Calculated properties

When the decomposition of surface-bound CH2CHCCH to surface-bound CH2CHCC and hydrogen adatom on Mo(110) is calculated with rev-vdW-DF2 (remark: not checked against measurements), the ΔE_rxn (species adsorbed separately) is 0.00 eV.